[r2SCAN] Co replacing Al at the θ-CuAl2(001)/WC-type TaN(0001) coincidence interface (Al-terminated CuAl2, N-terminated TaN), most compressed Al site substituted (one solute per 1.08 nm²), 3:15 commensurate cells, misorientation 15°, TaN strains 0.1% and -3.7% (remark: not checked against measurements; an idealized interface, with no sites tried inside the TaN): segregation energy from a substitutional site in bulk CuAl2 (negative if bound) = 0.73 eV
[r2SCAN] substitutional Mn on the Cu sublattice at the Al-terminated θ-CuAl2(001)/TiN(001) coincidence interface, substituting for Cu 2.2 Å from the interface plane, one solute atom per 0.72 nm², matched at 1:4 surface cells, rotated by 0°, TiN strained by 0.3% and 0.3% (remark: not checked against measurements; an idealized interface, with no sites tried inside the TiN): segregation energy from a substitutional site in bulk CuAl2 (negative if bound) = -0.40 eV
[PBEsol] Ru substituting for Cu at the coincidence interface of Al-terminated θ-CuAl2(001) with O-terminated α-quartz SiO2(0001), one solute atom per 1.08 nm², matched at 3:5 surface cells, rotated by 15°, SiO2 strained by 3.5% and -0.4% (remark: not checked against measurements; an idealized interface, with no sites tried inside the SiO2; the partner has distorted): segregation energy from a substitutional site in bulk CuAl2 (negative if bound) (most stable site) = -0.73 eV
[RPBE] Zr on the Al site at the (101)[010] symmetric tilt grain boundary in θ-CuAl2, A = 0.92 nm² per solute (remark: not checked against measurements; a lower structure of the clean boundary exists): segregation energy from a substitutional site in bulk CuAl2 (negative if bound) (most stable site) = -0.19 eV